Rh(111) with adsorbed CH2C(OH)CHCO by detailed balance with unit sticking on RPBE//rev-vdW-DF2 (remark: the same calculation in rev-vdW-DF2 missed its lab check on binding energies) → log10 k_des (s⁻¹) at 200 °C 6.1, log10 k_des (s⁻¹) at 300 °C 8.5, log10 k_des (s⁻¹) at 400 °C 10.1
isolated neutral Mn–Sr diatomic system, lowest state found, E(AB) − E(A) − E(B) by scalar-relativistic MP2 (remark: not checked against measurements) → pair interaction energy at an interatomic distance of 0.8 Å 305.3 eV, pair interaction energy at an interatomic distance of 0.9 Å 180.8 eV, pair interaction energy at an interatomic distance of 1 Å 111.2 eV, pair interaction energy at an interatomic distance of 1.1 Å 69.00 eV, pair interaction energy at an interatomic distance of 1.2 Å 42.73 eV, pair interaction energy at an interatomic distance of 1.5 Å 10.87 eV
elementary step Rh(CH2CHCH2)* → Rh(CH2CHCH)* + H* at the Al/Rh-terminated (110) surface of RhAl by harmonic transition-state theory on optB88-vdW//rev-vdW-DF2 (remark: the same calculation in rev-vdW-DF2 missed its lab check on barriers) → base-10 logarithm of the forward reaction rate constant in s⁻¹ at 200 °C 4.7, base-10 logarithm of the forward reaction rate constant in s⁻¹ at 300 °C 6.1, base-10 logarithm of the forward reaction rate constant in s⁻¹ at 400 °C 7.0, log10 of the site-normalized backward rate constant in s⁻¹ at unit coverages, 300 °C 7.7
a-C:H with 36 at.% H (modeled as C96H54), reaction C=C + H2O → C(OH)-CH of one molecule with one C=C bond, at one 1.34 Å bond picked as typical, with the attacked C bonded to 1 H and 2 C, and the double bond's other C to 3 C at angles of 117° and 126° to the bond by rev-vdW-DF2 on r2SCAN+rVV10 geometries (remark: not checked against measurements; the glass is a bond-switching model) → reactant complex energy with respect to the isolated molecule and the empty glass 0.41 eV
isolated neutral Na–As diatomic system, classical trajectories on the repulsive branch of the lowest potential curve found, at the stated c.m. energy by scalar-relativistic r2SCAN (remark: not checked against measurements) → MTCS at 100 eV 2.90 Å², MTCS at 300 eV 1.72 Å², MTCS at 1000 eV 0.837 Å², MTCS at 3000 eV 0.381 Å²
tetragonal polymorph of ZrO2 (P42/nmc) with cerium replacing 6.25% of the host cations, ε_xx = ε_yy = -2% referred to the polar phase's (001) plane, this phase's own lowest-energy orientation, one SQS realization, Zr30Ce2O64 by r2SCAN+rVV10 (remark: this method missed its lab check) → mean static dielectric constant at fixed strain 37.7, static relative permittivity perpendicular to the film plane, strain held fixed, 4-fold axis lying in the plane 49.2, lowest principal clamped static permittivity ε^S 19.7, ε_2^S (static, ε_1^S ≤ ε_2^S ≤ ε_3^S, principal values) 44.1, largest principal static dielectric constant at fixed strain 49.2
gaseous Ga(EtCp)Me2, name: (ethylcyclopentadienyl)dimethylgallium by ωB97X-D3(BJ) → Hirshfeld partial charge on gallium 0.47 e, q_Hirshfeld(EtCp) -0.14 e, least positive methyl ligand charge (Hirshfeld) -0.17 e, highest Hirshfeld charge on any one methyl ligand -0.16 e
NH2NH adsorbed on Ru(0001) precovered with 1.9 (Cp) per nm², 1.59 nm² cell by rev-vdW-DF2 → sum of net atomic Bader charges over the adsorbate -0.32 e, Δφ on adsorption -0.37 eV, highest unscaled harmonic adsorbate frequency ω_max 3346 cm⁻¹